Calculated properties

When TaNb3B4 (space group Cm) is calculated with r2SCAN+SOC, the enthalpy of formation is -0.86 eV/atom.

When monoclinic CdHg<sub>2</sub>In<sub>3</sub>Sb<sub>3</sub>S<sub>3</sub> (space group Cm) is calculated with MACE-MPA-0 (machine-learned potential), the lowest optical-branch frequency at the BZ center (negative for an imaginary mode) is 13.22 1/cm.

When tetragonal Mg<sub>2</sub>HgCd<sub>2</sub>S<sub>5</sub> (space group I-4m2) (at 1.5 GPa) is calculated with MS-PBEl, the volume per atom is 24.3 A^3/atom.

When 1T-VSe<sub>2</sub> (+1.5% shear strain between [1-100] and [11-20]) is calculated with HSE06+D3(BJ) (remark: doubtful: the cell isn't fully relaxed), the mean density of states in a window of roughly ±0.2 eV centred on E<sub>F</sub> is 0.173 states/eV per atom, the spin polarization P close to the Fermi level is 40.60 %, the maximum local spin moment is 1.423 μ_B, the strain energy is -23.64 meV per atom and the τ is -2.661 GPa.

We ran PET-OMat-S (machine-learned potential) on tetragonal Cd<sub>2</sub>ZnSe<sub>2</sub>Te (space group I-4m2) and found that its bulk modulus B is 44 GPa.

When SrSnBr4 (space group P2/m) is calculated with MS1, the calculated VBM–CBM gap is 2.84 eV.

When orthorhombic CaZnO<sub>2</sub> (space group Cmcm) is calculated with HSE06, the enthalpy of formation is -2.19 eV/atom.

When NbNi6Cd (space group P4/mmm) is calculated with PBEsol, the bulk modulus B is 201 GPa.